[r2SCAN meta-GGA] C40 NbSi₂: net magnetization = 0.00 μ_B/atom
[r²SCAN+rVV10] R-3m NaInSe2(11-20) on P63/mmc WSe2(0001): work of separation = 0.285 J m-2, smallest cross-interface atomic separation = 3.44 Å, potential step due to the interface dipole = 0.00706 eV
[r²SCAN+rVV10] LaCd (110) [Pm3̄m]/CoAl (110) [Pm3̄m], fit 2: work of separation = 2.68 J m-2, smallest cross-interface atomic separation = 2.51 Å, contact potential across the interface = -1.64 eV
[r²SCAN+rVV10] La (111) [Fm3̄m]/Ti₃B₄ (001) [Immm]: work of separation = 2.37 J m-2, smallest cross-interface atomic separation = 2.96 Å, contact potential across the interface = -0.433 eV
[r²SCAN+rVV10 with HSE06 band edges] film of ScPt (110) [Pm3̄m] on CoAl₂O₄ (110) [Fd3̄m] (remark: this method failed a lab check: a barrier's change between two metals on one substrate): n-SBH = 2.67 eV, p-SBH = 2.41 eV
[r²SCAN+rVV10] Ag (111) [Fm3̄m]/Ag₃Sn (100) [Pmmn]: work of separation = 2.10 J m-2, smallest cross-interface atomic separation = 2.89 Å, contact potential across the interface = -0.270 eV
[r²SCAN+U] Ni₂GaO₂(BO₃) ludwigite: net magnetization = 0.00 μ_B/atom
[r²SCAN+rVV10 with HSE06 band edges] BiSe₂ (101̄) [C2/m] on CaZn₂P₂ (0001) [P3̄m1]: band offset VBM(BiSe₂) − VBM(CaZn₂P₂) = -0.893 eV, band offset CBM(BiSe₂) − CBM(CaZn₂P₂) = -1.45 eV